hydroxylated monoclinic HfO2(001), with 7.6 bridging OH per nm², Hf atom (in ClHf; bonded to Cl, and to 4 O of the surface) of the adsorbed product of the step O-H* + (O)2HfCl2* → (O)3HfCl* + HCl (earlier: HfCl4 binds at O-H and loses Cl as HCl, then the grafted group loses Cl as HCl to another O-H), coverage 0.95 per nm²
functional: r²SCAN ΔSCF on r²SCAN+rVV10 geometries
remark: its lab check passed, but had no case like this; its calibration, in a metal, may not carry over; the product may have lower forms; less sure for a transition metal in a compound
Hf 4f7/2 binding energy (referenced to the vacuum level of the adsorbate-free surface, calibrated to one measured line): 21.05 eV